{"formula": "OOH adsorbed on Ru(0001) precovered with 5.9 Cl per nm²", "case": "1.02 nm² cell", "xc": "rev-vdW-DF2", "remark": "an adsorbed state may be short-lived", "smallest bond length between O of the adsorbate and Ru of the surface [Å]": 2.07, "O–O bond length in the adsorbate [Å]": 1.51, "intramolecular O–H bond length of the adsorbed species [Å]": 0.99}